Simulation summary

Calculations on K3CuF6 in P21/c with r2SCAN yield a maximum spin moment within an atomic sphere of 1.22 Bohr magnetons and an energy difference E_non-AM − E_AM between the most stable non-altermagnetic and altermagnetic orders of -0.6 meV per magnetic atom.
Calculations on TiTaVO6 in No. 102 with r2SCAN+U yield a maximum spin moment within an atomic sphere of 1.52 Bohr magnetons and an energy difference E_non-AM − E_AM between the most stable non-altermagnetic and altermagnetic orders of -2.9 meV per magnetic atom.
With r2SCAN, we obtain for Sr2Ag2F7 in C2/m a maximum spin moment within an atomic sphere of 0.29 Bohr magnetons.
Calculations on FePdSb4 in No. 10 with r2SCAN yield a maximum spin moment within an atomic sphere of 1.45 Bohr magnetons.
With r2SCAN, we obtain for Zr2Fe2Zn in No. 71 a maximum spin moment within an atomic sphere of 2.04 Bohr magnetons.
With r2SCAN, we obtain for Ti4Zn5Ga in No. 12 a maximum spin moment within an atomic sphere of 0.82 Bohr magnetons.
Calculations on NaMn2InCl6 in C2/c with r2SCAN+U+rVV10 yield a maximum spin moment within an atomic sphere of 4.39 Bohr magnetons and an energy difference E_non-AM − E_AM between the most stable non-altermagnetic and altermagnetic orders of -2.8 meV per magnetic atom.
With r2SCAN, we obtain for Cu2CoGeSe4 in No. 82 a maximum spin moment within an atomic sphere of 2.24 Bohr magnetons.
Calculations on Ag2CoF4 in No. 61 with r2SCAN+U yield a maximum spin moment within an atomic sphere of 2.63 Bohr magnetons, an average spin splitting in the highest 1 eV of occupied states of 0.005 eV, a mean spin-splitting energy over the first 1 eV of the unoccupied bands of 0.005 eV and an energy difference E_non-AM − E_AM between the most stable non-altermagnetic and altermagnetic orders of 0.0 meV per magnetic atom.
Calculations on MnRh2O4 in No. 227 with r2SCAN+U yield a maximum spin moment within an atomic sphere of 4.04 Bohr magnetons.
With r2SCAN, we obtain for Ti5VRh6 in No. 71 a maximum spin moment within an atomic sphere of 1.61 Bohr magnetons.
Calculations on Sc2TiSi2 in No. 127 with r2SCAN yield a maximum spin moment within an atomic sphere of 1.22 Bohr magnetons and an energy difference E_non-AM − E_AM between the most stable non-altermagnetic and altermagnetic orders of -127 meV per magnetic atom.
Calculations on ZnFe2V3O11 in P-1 with r2SCAN+U yield a maximum spin moment within an atomic sphere of 3.86 Bohr magnetons.
With r2SCAN, we obtain for MnNi2ZnN in No. 123 a maximum spin moment within an atomic sphere of 2.90 Bohr magnetons.
With r2SCAN, we obtain for Hf3FeSi3 in No. 12 a maximum spin moment within an atomic sphere of 1.46 Bohr magnetons.
Calculations on Pd2N2F3 in No. 12 with r2SCAN+rVV10 yield a maximum spin moment within an atomic sphere of 0.34 Bohr magnetons.
With r2SCAN+U+rVV10, we obtain for K3NaVCl6 in No. 167 a maximum spin moment within an atomic sphere of 2.50 Bohr magnetons, an average spin splitting in the highest 1 eV of occupied states of 0.000 eV, a mean spin-splitting energy over the first 1 eV of the unoccupied bands of 0.007 eV and an energy difference E_non-AM − E_AM between the most stable non-altermagnetic and altermagnetic orders of 0.2 meV per magnetic atom.
With r2SCAN+U+rVV10, we obtain for NiAu2F8 in No. 5 a maximum spin moment within an atomic sphere of 1.74 Bohr magnetons.
With r2SCAN+U, we obtain for NaLiCuF4 in Imma a maximum spin moment within an atomic sphere of 0.80 Bohr magnetons and an energy difference E_non-AM − E_AM between the most stable non-altermagnetic and altermagnetic orders of -0.3 meV per magnetic atom.
Calculations on VC10N2H8F3 in I222 with r2SCAN+rVV10 yield a maximum spin moment within an atomic sphere of 1.39 Bohr magnetons.
With r2SCAN+rVV10, we obtain for UCl4F in I4/m a maximum spin moment within an atomic sphere of 1.00 Bohr magnetons.
With r2SCAN, we obtain for HfCr6Ga6 in No. 44 a maximum spin moment within an atomic sphere of 2.74 Bohr magnetons and an energy difference E_non-AM − E_AM between the most stable non-altermagnetic and altermagnetic orders of -167 meV per magnetic atom.
Calculations on CaLaMo2O6 in No. 6 with r2SCAN+U yield a maximum spin moment within an atomic sphere of 1.65 Bohr magnetons and an energy difference E_non-AM − E_AM between the most stable non-altermagnetic and altermagnetic orders of -3.6 meV per magnetic atom.
Calculations on Y4CoSe2S in No. 10 with r2SCAN yield a maximum spin moment within an atomic sphere of 1.17 Bohr magnetons.